First-principles data

Within PBEsol, In2GaN2As in Imm2 is found to have a near-Fermi-level density of states (DOS, window half-width ≈ 0.2 eV) of 0.164 states/eV per atom.